DFT-PBEsol predicts that LiCaAs (space group P-6m2) has an elastic stiffness coefficient c33 of 101.3 GPa, an elastic stiffness coefficient c44 of 16.95 GPa, a ν_VRH of 0.234, a speed of sound (longitudinal, polycrystalline) of 5.106 km s⁻¹, a polycrystalline shear wave velocity of 3.008 km s⁻¹ and a Debye temperature ΘD from the average sound velocity of 359.9 K.
rVV10+SOC gives TaSn3S5Se3 (space group Pm) (with the lattice vectors of VSn3S5Se3) a theoretical band-gap energy of 0.00 eV.
RS-DDH+SOC predicts that ordered Ga0.5Al0.5N (space group R3m) (+1% (10-10) biaxial strain) has a theoretical lowest direct bandgap of 4.078 eV.
DFT-HSE06 gives Hf3Ni6Zn2Ga (space group Immm) a D(E) averaged from about 0.4 eV below to about 0.4 eV above EF of 0.486 states/eV per atom.
DFT-r2SCAN predicts that dhcp palladium (remark: doubtful) has a λep of 0.595.
optPBE-vdW predicts that CaC2N2Se2 (space group C2/c) (uniaxial [010] strain of +1.2%) has an energy difference ΔE with respect to the unstrained lattice of 0.256 meV/atom and an axial stress under uniaxial loading (tensile positive) of 0.385 GPa.
DFT-r2SCAN gives NaReCl6 (space group R-3) a spin polarization near EF of 100 % and a maximum spin magnetic moment on a single atom of 1.407 Bohr magnetons.
DFT-PBEsol gives RuAl7 (space group Fmmm) a bulk elastic modulus of 117 GPa.